First-principles data

- SnInPt (F-43m, no. 216): DFT (r2SCAN) density 10.72 g/cm³, energy above competing phases -26 meV/atom, cohesive energy 4.34 eV/atom, states at Fermi level 0.30 per eV per atom